DFT results

When Y2RuIn [#123] is calculated with r²SCAN, the width of the photon-energy range with indefinite permittivity is 0.00 eV, the CIELAB chroma is 1, the L* value is 76, the colour coordinate a* is 0.00, the CIELAB yellow-blue coordinate b* is 1 and the smallest principal value of ħω_p is 3.98 eV.

When NaCoF3 [Pnma] is calculated with harmonic phonons (r2SCAN+U, with PBEsol+U's Born charges), the lowest optical phonon frequency at Γ from r2SCAN+U (negative if imaginary) is 84 1/cm, the r2SCAN+U maximum zone-center phonon frequency without the nonanalytic correction is 502 1/cm, the min ω_ph(q) over cell-doubling q (r2SCAN+U, < 0 if imaginary) is 54 1/cm, the largest imaginary phonon frequency (r2SCAN+U, reported as negative, 0 if none) is 0 1/cm, the highest r2SCAN+U phonon frequency is 516 1/cm and the mean phonon wavenumber at the r²SCAN+U level is 245 1/cm.